Calculated properties

Within r2SCAN+rVV10, LiSiAsTe (Pca2₁, No. 29) is found to have a net magnetization of 0.00 Bohr magnetons per atom. Fe5Cl12 (P2/m) was studied in r2SCAN+U+rVV10, where its net magnetization equals 0.00 Bohr magnetons per atom. Within PBE, ScNi (Pnma, No. 62) is found to have a net magnetization of 0.00 Bohr magnetons per atom. Sm₂MgPt₂ (P4/mbm, No. 127) was studied in r2SCAN (remark: 4f moments left out), where its net magnetization equals 0.00 Bohr magnetons per atom.